| Crystal | Case | Functional | Remark | Apparent activation energy relative to the separated neutral dangling bond and gas-phase H2O [eV] |
|---|---|---|---|---|
| near-interface Ga dangling bond with three N back-bonds at HfO2/GaN(0001) | 0.7 Å into the GaN from interface 1, the Ga face, (0001), of GaN against HfO2, total charge 0, reaction: Ga• + H2O → Ga-OH + H | r2SCAN | one path at one site in one model; the released atom ends up bonded, not free; a doubtful saddle; no saddle lies above both ends; not checked against measurements | 0.21 |